Calculations on a film, in (110) orientation, of Pt3 Ru1 (roughly 10 Å in thickness, a {100} face of the cubic parent, outermost platinum substituted with gold) with HSE06 yield a calculated band gap of 0.00 eV.
Calculations on In1 Pt2 Y2 [P4/mbm] with PBEsol yield a bulk modulus B of 109 GPa.
Calculations on a (10-10) film of CoAuSn4 (about 8 Å thick ({211} on the underlying cubic axes)) with LDA yield a calculated band gap of 0.00 eV.
Calculations on Ge1 Si1 Ti1 [Fdd2] with r2SCAN yield an average volume per atom of 14.9 Å3/atom.
With HSE06, we obtain for the (11-20) surface plane of Ge1 S2 Sc3 [P-3m1] (3.7 Å thick layer) a calculated band gap of 0.00 eV.
With HSE06, we obtain for the (11-20) surface plane of Ni5 Pd1 [P-6m2] (6.3 Å thick layer) a net magnetization of 0.78 μ_B/atom.
Calculations on the (010) surface plane of Hf2 N3 Y2 [C2/m] (5.0 Å thick layer) with PBEsol yield a surface energy γ of 2.12 J/m².
Calculations on L12 TaRh3 with r2SCAN yield a formation energy of -0.65 eV/atom.
As measured, Fe3Pt (Pm-3m) has an ordered moment of 2.7 μB (Cu3Au type, for Fe, 4.2 K, atomically ordered). With BEEF-vdW, we obtain for L12 Fe3Pt [Pm-3m] a density of electronic states g(E) within roughly 0.4 eV on either side of the Fermi level of 1.090 states/eV per atom, a spin polarization near EF of -59.45 % and a largest single-site spin moment (m_max) of 2.750 Bohr magnetons.
Calculations on As incorporated on the Ge sublattice in chalcopyrite magnesium germanium diphosphide (on 1 of 8 sublattice sites) with r2SCAN+rVV10 yield a ΔE_sub of 1.51 eV.
With r2SCAN+rVV10, we obtain for Al incorporated on the Mo sublattice (site 1 of 3) in Mo3 S3 Se5 V1 [P3m1] (on 1 of 9 sublattice sites) a ΔE_sub of 2.81 eV.
Calculations on the (11-20) surface plane of Ba1 Cu2 Si2 Sr1 [P-3m1] (6.1 Å thick layer) with LDA (remark: doubtful: it includes the strain energy of another functional's geometry) yield a surface energy γ of 1.11 J/m².